Simulation summary

| Compound | System | Method | Remark | Transition level above valence band of 4H-SiC (+2/+1) [eV] |
|---|---|---|---|---|
| a C dangling bond (backed by three Si, a C adatom over a second-layer C) with added NH2 near the interface of SiO2 on the polar faces of 4H-SiC | 0.4 Å into the amorphous SiO2 from interface 1, the Si face, (0001), of 4H-SiC against SiO2 | HSE | one site in one model; a lower structure may be missing; the passivant also bonds to other atoms; the defect moves or rebonds away from this site; this method missed its lab check | 1.09 |